compound, case, method, remark, segregation energy from a substitutional site in bulk RuAl (negative if bound) (most stable site) [eV]
Al at a Ru site of the [-111] Σ7 (321) symmetric tilt grain boundary in RuAl with the CsCl structure, one antisite atom per 1.00 nm², DFT-PBEsol, not checked against measurements, -0.65